HSE06 run on monoclinic HfO₂, F–vacancy complex (F_O–V_O), charge -2, spin 1/2, on the O site with 4 Hf at a mean 2.20 Å and the O site with 3 Hf at a mean 2.08 Å, about C1 symmetry, nucleus: F with 3 Hf at 2.11 to 2.25 Å, part of the defect, 3.77 Å from the atom with the most spin finished: site spin magnetisation (Voronoi-cell integration) = 0.000 electrons
PBEsol on HSE06 geometries run on Si-I, interstitial Ru, charge -1, spin 1/2, about D2d symmetry, nucleus: Si with 4 Si at 2.35 to 2.36 Å, 4.51 Å from the atom with the most spin, mean of 8 alike finished: site spin magnetisation (Voronoi-cell integration) = 0.010 electrons
HSE06 run on 4H-SiC (P63mc), N on C's site next to O on C's site, 4H polytype, charge 0, spin 1/2, on the hexagonal site of C and the quasi-cubic site of C, about Cs symmetry, nucleus: Si with 2 C at 1.87 Å and 1 Si at 2.47 Å, with the most spin (remark: this charge is never the stable one) finished: site spin magnetisation (Voronoi-cell integration) = 0.475 electrons, s-projected spin magnetization within the atom's PAW sphere = 0.076 electrons, l = 1 component of the spin population in the atom's PAW sphere = 0.182 electrons, Nd↑ − Nd↓ in the atom's PAW sphere = -0.001 electrons
PBEsol on HSE06 geometries run on alpha-quartz SiO2 (P3221), F on O's site next to Ge on Si's site, charge 0, spin 1/2, about C1 symmetry, nucleus: Si with 4 O at 1.60 to 1.61 Å, 3.17 Å from the atom with the most spin finished: site spin magnetisation (Voronoi-cell integration) = 0.007 electrons
DD-PBE0 on HSE06 geometries run on beta-Si3N4 (P63/m), B on Si's site next to O on N's site, charge -1, spin 1/2, on the N site with 3 Si at a mean 1.74 Å, about C1 symmetry, nucleus: Si with 4 N at 1.70 to 1.76 Å, 3.1 Å from the atom with the most spin (remark: this charge is never the stable one) finished: site spin magnetisation (Voronoi-cell integration) = 0.031 electrons